First-principles data

r2SCAN run on regular aluminum–oxygen bond near the interface of Al2O3 on As-terminated In0.5Ga0.5As(001), 1.0 Å into the amorphous Al2O3 from interface 1, the upper As-terminated (001) face of In0.5Ga0.5As against Al2O3, total charge 0, reaction: Al-O + NH3 → Al-NH2 + H-O (remark: one path at one site in one model; the bonds that change differ from those named; an end point may not be fully relaxed; the products have a lower arrangement; not checked against measurements) finished: final-state energy, EFS, with the bare neutral site and NH3 in the gas phase as the energy zero = 1.87 eV